compound, case, functional, remark, A_iso(⁶⁹Ga) [MHz], ⁶⁹Ga hyperfine tensor principal component with the smallest absolute value [MHz], ⁶⁹Ga HFC tensor principal value of intermediate magnitude [MHz], principal ⁶⁹Ga HFCC (largest in magnitude) [MHz]
amorphous Ga-Zn oxide (Ga:Zn = 5:1), "Ga atom (neighbours O at 1.78, 1.86, 1.89 and 1.95 Å; nearest metal Zn at 3.11 Å; 4.55 Å from the defect) at an O vacancy (charge +1; the missing O was bonded to 3 Ga; nearest metals Ga at 1.5 Å, Ga at 1.7 Å, Ga at 3.0 Å, Ga at 3.2 Å and Ga at 3.6 Å)", LAK on r²SCAN geometries, not checked against measurements; a learned potential made the glass; the isotropic part lacks core polarization; this form is never the stable one in HSE06, 23.7, 21.5, 21.6, 27.9
non-crystalline Ga-Zn oxide of metal composition Ga:Zn = 2:1, "Ga atom (neighbours O at 1.81, 1.83, 1.84 and 1.89 Å; nearest metal Ga at 3.01 Å; 4.98 Å from the defect) at an O vacancy holding one H (charge 0; as H on metal; the missing O was bonded to 2 Ga and 1 Zn; nearest metals Ga at 1.7 Å, Ga at 1.9 Å, Zn at 2.0 Å, Zn at 3.1 Å and Ga at 3.3 Å)", HSE06 on r²SCAN geometries, not checked against measurements; a learned potential made the glass; it may ionize in a larger cell; this method's Ga and In couplings were 30 to 70% too small in two measured radicals; the isotropic part lacks core polarization; this form is never the stable one in HSE06, 157, 153, 153, 165